We ran PBE on Cd4TeSSe2 in Cm (remark: doubtful: the gap is so narrow that the bands may be inverted) and found that its hole effective mass (harmonic mean over directions) is 0.151 m0. When In4Ga4As3P5 in Amm2 is calculated with PBE+D3, the hole effective mass (harmonic mean over directions) is 0.111 m0. We ran r2SCAN+rVV10 on GeBi2Te4 in R3m and found that its hole effective mass (harmonic mean over directions) is 0.583 m0. When the yttrium gallium aluminum nitride YGaAlN3 in Cm is calculated with LDA, the hole effective mass (harmonic mean over directions) is 1.197 m0. When Zr2Br7Cl in P1 is calculated with TPSS (remark: doubtful), the hole effective mass (harmonic mean over directions) is 1.411 m0. We ran r2SCAN+rVV10 on scandium(III) chloride in R-3 and found that its hole effective mass (harmonic mean over directions) is 1.640 m0. When the cadmium zinc oxide CdZn3O4 in Pm is calculated with mBJ, the hole effective mass (harmonic mean over directions) is 0.982 m0. We ran r2SCAN+D3(BJ) on In3Se2S in Cm and found that its hole effective mass (harmonic mean over directions) is 0.274 m0.